Calculated properties

Within LAK ΔSCF on r²SCAN geometries, an In atom (with a share of the trapped electrons; neighbours O at 2.21, 2.23, 2.26, 2.26 and 2.53 Å; nearest metal In at 3.12 Å; 1.76 Å from the defect) at an O vacancy (charge 0; the missing O was bonded to 4 In; nearest metals In at 1.8 Å, In at 1.9 Å, In at 2.2 Å, In at 2.9 Å and In at 3.5 Å) in glassy In$_{2}$O$_{3}$ (remark: not checked against measurements; a learned potential made the glass; it may ionize in a larger cell) is found to have an In 3d core-level shift (CLS) from the mean In binding energy in the pristine film of -0.12 eV.